| crystal | symmetry | system | method | remark | formation energy per atom [eV/atom] | experiment |
|---|---|---|---|---|---|---|
| cubic strontium molybdate(IV) | - | - | DFT-PBEsol | - | -2.5 | formation enthalpy -306 kcal/mol (298 K) |
| AgGaO₂ (silver gallium oxide) | #160 | - | SevenNet-0 (machine-learned potential) | doubtful: it includes the strain energy of another functional's geometry | -1.0 | - |
| CrSiO₄ | #65 | - | DFT-PBEsol | - | -2.4 | - |
| Ti₂ZrHfO₈ | #25 | - | PBE+D3(BJ) | - | -3.2 | - |
| BiBeLi | #194 | - | DFT-PBE | - | 0.0 | - |
| SbGaNAs | #6 | - | DFT-PBEsol | - | 0.1 | - |
| Al₁₀Co₃PtRh | #6 | - | MACE-MPA-0 (machine-learned potential) | - | -0.5 | - |
| Zn₄Mg₃O₇ | #8 | ordered Cm structure with 52% unlike-atom pairs | MACE-MPA-0 (machine-learned potential) | - | -2.1 | - |